Computed values

When Ti2VMo2 in R-3m is calculated with MACE-MPA-0 (machine-learned potential), the formation energy is -0.07 eV/atom. When PuOs₂Si₂ (plutonium osmium silicide) in I4/mmm is calculated with rMS-RPBEl (remark: doubtful: it includes the strain energy of another functional's geometry), the formation energy is -0.54 eV/atom. When Ca2Ni4Al3Ga in C222 is calculated with DFT-r2SCAN (remark: doubtful: it includes the strain energy of another functional's geometry), the formation energy is -0.40 eV/atom. When TaSeTe in P3m1 is calculated with PET-MAD-S 1.6 (machine-learned potential) (remark: doubtful: it includes the strain energy of another functional's geometry), the formation energy is -0.64 eV/atom. We ran PET-OMAD-S (machine-learned potential) on CdHg2Zn2Te5 in C2 and found that its formation energy is -0.29 eV/atom. When intermetallic Zr₂V₃Ir in P6₃/mmc is calculated with r²SCAN+SOC (remark: doubtful: it includes the strain energy of another functional's geometry), the formation energy is -0.46 eV/atom. When intermetallic V₂CuNi in C2/m is calculated with DFT-PBEsol, the formation energy is -0.03 eV/atom. When Pt₃SSe₂Te₃ in Cm is calculated with DFT-HSE06 (remark: doubtful: it includes the strain energy of another functional's geometry), the formation energy is -0.44 eV/atom. When HfNb2MoO6 in R3 is calculated with SCAN+rVV10 (remark: doubtful: it includes the strain energy of another functional's geometry), the formation energy is -2.48 eV/atom. When ScBi₂Se₂S₂Cl in Cm is calculated with DFT-r2SCAN (remark: doubtful: it includes the strain energy of another functional's geometry), the formation energy is -1.07 eV/atom. We ran DFT (LDA) on Ag2CdGeS4 in Pna21 (remark: doubtful: it includes the strain energy of another functional's geometry) and found that its formation energy is -0.38 eV/atom. We ran GAM on BeHg₂Te₃ (beryllium mercury telluride) in Cmc2₁ (remark: doubtful: it includes the strain energy of another functional's geometry) and found that its formation energy is 0.09 eV/atom. We ran PET-MAD-S 1.6 (machine-learned potential) on intermetallic MgY₄In₃ in I4/mmm and found that its formation energy is -0.53 eV/atom. When In₂HfO₅ (indium hafnium oxide) in Cmcm is calculated with MACE-MPA-0+D3(BJ) (machine-learned potential), the formation energy is -2.47 eV/atom. We ran PET-OMat-S (machine-learned potential) on BaSrTiMnSe₆ in P3m1 and found that its formation energy is -1.25 eV/atom. We ran DFT-PBEsol on ordered In₂Se₀.₇₅S₀.₂₅ in Cm and found that its formation energy is -0.30 eV/atom. When CsRbO (cesium rubidium oxide) in R3m is calculated with DFT (LDA) (remark: doubtful: it includes the strain energy of another functional's geometry), the formation energy is -1.24 eV/atom. We ran r²SCAN+rVV10 on a sheet of TaSn2PtSe8 in Pm (1 layer) (remark: doubtful: it includes the strain energy of another functional's geometry) and found that its formation energy is -0.46 eV/atom. We ran DFT (LDA) on chalcopyrite ZnSiSb₂ (remark: doubtful: it includes the strain energy of another functional's geometry) and found that its formation energy is 0.06 eV/atom. When BeP₂ (beryllium phosphide) in C2/c is calculated with DFT (LDA) (remark: doubtful: it includes the strain energy of another functional's geometry), the formation energy is -0.35 eV/atom. We ran DFT-PBEsol on Cu₂HgSnSe₂S₂ in Fmm2 and found that its formation energy is -0.30 eV/atom. When intermetallic ScTi₃Ni₈ in R3m is calculated with SevenNet-l3i5 (machine-learned potential), the formation energy is -0.43 eV/atom. When Pb₃O₄ (lead oxide) in P4₂/mbc is calculated with DFT (LDA) (remark: doubtful: it includes the strain energy of another functional's geometry), the formation energy is -1.35 eV/atom. Measurements on Pb3O4 (P42/mbc) find a formation enthalpy of -171.7 kcal/mol (red lead, 298 K). We ran DFT-r2SCAN on Nb₂CN in Cmc2₁ and found that its formation energy is -0.82 eV/atom. We ran BLYP on Ti₂PtGe₂ (titanium platinum germanide) in P4/mbm (remark: doubtful: it includes the strain energy of another functional's geometry) and found that its formation energy is -0.48 eV/atom. When Fe3B2 in P4/mbm is calculated with PET-OMat-S (machine-learned potential), the formation energy is -0.30 eV/atom. We ran DFT-r2SCAN on Zr₂NbSi₂ (zirconium niobium silicide) in P4/mbm and found that its formation energy is -0.92 eV/atom. When Ir₃Se₂Te₄ in C2/m is calculated with DFT-r2SCAN, the formation energy is -0.37 eV/atom. When Mg2Zn4Se2S3Te in Cm is calculated with DFT-r2SCAN, the formation energy is -1.04 eV/atom. When Sc₅GaN₆ (scandium gallium nitride) in C2/m is calculated with DFT (LDA) (remark: doubtful: it includes the strain energy of another functional's geometry), the formation energy is -2.01 eV/atom. We ran BEEF-vdW on Tl5Br4I in I4/mmm (remark: doubtful: it includes the strain energy of another functional's geometry) and found that its formation energy is -1.02 eV/atom. When SnZn₃S₄ (tin zinc sulfide) in P-43m is calculated with DFT-HSE06, the formation energy is -0.64 eV/atom.